{"compound": "La2Co2Te", "space_group": "P63/mmc", "method": "r2SCAN", "interband ε2 (0.5 eV)": 12, "interband ε2 (0.75 eV)": 7.3, "interband ε2 (1 eV)": 9.3, "interband ε2 (1.25 eV)": 13, "interband ε2 (1.5 eV)": 16, "interband ε2 (2 eV)": 15}
{"compound": "Ba2Au7Bi", "space_group": "P-4m2", "method": "r2SCAN", "interband ε2 (0.5 eV)": 46, "interband ε2 (0.75 eV)": 59, "interband ε2 (1 eV)": 31, "interband ε2 (1.25 eV)": 19, "interband ε2 (1.5 eV)": 19, "interband ε2 (2 eV)": 13}
{"compound": "BaPdAuZn", "space_group": "R3m, No. 160", "method": "r2SCAN", "interband ε2 (3 eV)": 8.2, "interband ε2 (5 eV)": 4.5}
{"compound": "NbV₃C₂As₂", "space_group": "P3m1, No. 156", "method": "r2SCAN", "interband ε2 (0.5 eV)": 39, "interband ε2 (0.75 eV)": 48, "interband ε2 (1 eV)": 49, "interband ε2 (1.25 eV)": 35, "interband ε2 (1.5 eV)": 30, "interband ε2 (2 eV)": 21}